Simulation summary

compound	case	method	remark	result
N₂_i molecule in a-In-Ga-Zn-O at an In:Ga:Zn atomic ratio of 2:1:1	site: beside a void, form at q = 0: N₂ molecule, metal bonds: none on either N, EC − EF = 0 eV, reference: N₂(g)	DD-PBE0	a learned potential made the glass; not checked against measurements; without dispersion; one site in one model	formation energy (charge 0) 0.17 eV
fluorinated rutile SnO₂(110) (4.7 terminal F/nm², 4.7 bridging F/nm²) after replacement of 1.6 O/nm² with 2 F each	cell area 1.29 nm²	r2SCAN+rVV10	a rebuilt layer, which a real surface needn't reach; sensitive to the slab's thickness	highest occupied level of the slab's upper half (relative to vacuum) -9.26 eV; lowest unoccupied level of the slab's upper half (relative to vacuum) -7.43 eV
tetragonal Nb₅Ge₃	DFT-r2SCAN optimised crystal structure	r2SCAN	-	mean Fermi velocity 3.62 ×10⁵ m/s
an O vacancy in amorphous InGaZnO4	mean over sites	DD-PBE0 + transition-state theory with r2SCAN prefactors	a learned potential made the glass; not checked against measurements; in r2SCAN it would probably ionise first at most sites; a larger cell would probably lower r2SCAN's barrier at most sites	log10 of the lowest-barrier hop's rate per second (charge 0, the vacancy moves, at 100 °C) -9.4; log10 of the lowest-barrier hop's rate per second (charge 0, the vacancy moves, at 250 °C) -2.8; log10 of the lowest-barrier hop's rate per second (charge 0, the vacancy moves, at 400 °C) 0.9
α-cristobalite SiO₂(101) at a surface fluorine coverage of 4.9 nm⁻²	surface Si atom (bonded to 4 O; 2.4 Å below the surface's top heavy atom; one of 4 alike)	PBEsol ΔSCF on r2SCAN+rVV10 geometries	its lab check passed, but had no case like this	core-level Si 2p3/2 binding energy (from the vacuum level, calibrated to one measured line) 109.54 eV; core-level Si 2p3/2 binding-energy shift (relative to the substrate's own line) 0.04 eV
first transition state in the aqueous cleavage of the Si-O bond of Si(OSiH3)2(CH3)-OSiH3 (a cluster model of a low-k organosilicate) by HF with H3PO4	3 further explicit waters, etchant at 1 mol/L, its parts already together, associative path; at this point: Si-F forms and H transfer	ωB97M-V/SMD//B3LYP-D4	-	Si-O Wiberg bond order (bond to the leaving group) 0.60; intrinsic atomic orbital charge on the central Si 1.78 e; intrinsic atomic orbital charge on the leaving O -0.99 e; Si-F Wiberg bond order (forming bond) 0.18
the aqueous equilibrium [Ge(HO2)(OH)3(H2O)] ⇌ [Ge(HO2)(OH)4]⁻ + H⁺	ligand, in any protonation state: peroxide	PBE0-D3(BJ)/SMD//B3LYP-D4 with no outer waters and a literature proton hydration energy	the same calculation in ωB97M-V/SMD missed its lab check; the method's mean absolute error on like measurements is 4.1 log units	pKa at 25 °C 4.8
rutile-type TiO₂–HfO₂ superlattice with (110) interfaces	1/3 cation-plane sequence, zero-stress Pm cell	DD-PBE0 on r2SCAN+rVV10 geometries	not checked against measurements	calculated band gap 4.41 eV
Al adatom on Al/Ni-terminated D513 Ni2Al3(01-11)	unreconstructed surface, lowest-energy termination	RPBE	the same calculation in r2SCAN missed its lab check on pure metals' adatoms; this ideal face wouldn't be stable in equilibrium	migration barrier (along [100]) 0.40 eV; activation energy of diffusion, formation plus migration (along [100], stoichiometric crystal at 300 °C) 0.67 eV; migration barrier (across [100]) 0.59 eV; activation energy of diffusion, formation plus migration (across [100], stoichiometric crystal at 300 °C) 0.86 eV
chlorine adatom on free-standing single-layer 1T-PtSe₂	-	HSE06	a hybrid suits the metal reservoir poorly; not checked against measurements	formation energy when neutral (from Cl2 gas) 0.30 eV
the gas-phase dissociative electron attachment e⁻ + POF3 → PF3⁻ + O	-	ωB97M-V//ωB97X-D3(BJ)	not checked against measurements	thermochemical threshold energy at 0 K 5.80 eV
cubic BP	In dopant on a B site (In_B), neutral point defects, number density 1·10²⁰ cm⁻³	r2SCAN + T-matrix and Boltzmann transport	this method missed its lab check	mean phonon-defect scattering rate from the force-constant change alone (1.5 THz) 0.050 ns⁻¹; mean phonon-defect scattering rate from the force-constant change alone (2 THz) 0.16 ns⁻¹; mean phonon-defect scattering rate from the force-constant change alone (3 THz) 0.89 ns⁻¹; mean phonon-defect scattering rate from the force-constant change alone (4 THz) 3.5 ns⁻¹; mean phonon-defect scattering rate from the force-constant change alone (6 THz) 77 ns⁻¹; mean phonon-defect scattering rate from the force-constant change alone (8 THz) 140 ns⁻¹